DFT results

r²SCAN on r²SCAN+rVV10 geometries run on bare Cu(100), surface Cu atom (bonded to 8 Cu, and to N of the adsorbate; 0.1 Å above the adsorbate-free surface's top heavy atom; one of 4 alike) beside adsorbed atomic N, coverage 0.99 per nm² finished: Q_Bader of Cu (ground state) = 0.23 e, Bader atomic charge q(Cu) in the core-hole final state, hole charge counted = 0.67 e